Computed values

Crystal & Space group & Case & Method & Remark & ⁶⁹Ga isotropic hyperfine coupling [MHz] & ⁶⁹Ga anisotropic hyperfine parameter b (A∥ = a + 2b) [MHz] \\
\hline
beta-gallium sesquioxide & C2/m & substitutional silicon impurity at the gallium site adjacent to a substitutional lithium impurity at the gallium site, charge 0, spin 1/2, on the Ga site with 4 O at a mean 1.84 Å and the Ga site with 4 O at a mean 1.84 Å, about C1 symmetry, nucleus: Ga with 4 O at 1.83 to 1.86 Å, 3.3 Å from the atom with the most spin & r²SCAN on HSE06 geometries & the isotropic part lacks core polarization; in a test radical the isotropic part was over 25% off the all-electron value & -19.3 & 0.61 \\
wurtzite GaN & P63mc & B on Ga's site next to F on N's site, charge +1, spin 1/2, about C1 symmetry, nucleus: Ga with 3 N at 1.91 to 1.92 Å and 1 F at 1.97 Å, 3.33 Å from the atom with the most spin & HSE06 hybrid DFT & this charge is never the stable one; the isotropic part lacks core polarization & 90.5 & 9.64 \\
zincblende gallium monophosphide & F-43m & gallium vacancy defect adjacent to a substitutional sulfur impurity at the phosphorus site, charge 0, spin 1, about C3v symmetry, nucleus: Ga with 4 P at 2.36 Å, 4.59 Å from the atom with the most spin, mean of 6 alike & r²SCAN on HSE06 geometries & the isotropic part lacks core polarization; in a test radical the isotropic part was over 25% off the all-electron value & -4.99 & -0.18 \\